Calculated properties

Compound	Case	Functional	Remark	Isotropic ¹⁷⁷Hf hyperfine coupling a [MHz]	Axial ¹⁷⁷Hf hyperfine coupling b (A∥ = a + 2b) [MHz]
baddeleyite-type HfO2	Ca–W defect pair (CaHf–WHf), charge -1, spin 1/2, about C1 symmetry, nucleus: Hf with 7 O at 2.04 to 2.23 Å, 3.41 Å from the atom with the most spin	PBEsol on HSE06 geometries	hardly checked against measurements for such a metal; the isotropic part lacks core polarization	29.5	0.92